compound & case & theory & remark & C_Q(¹⁷O) [MHz] \\
\hline
underdense amorphous InGaZnO$_4$ of density 5.24 g/cm³ & O atom (bonded to 1 In and 2 Ga at 1.90 to 2.13 Å), defect-free, quenched sample 8 & r²SCAN with semicore states & such values missed their lab check; a learned potential made the glass & 6.14 \\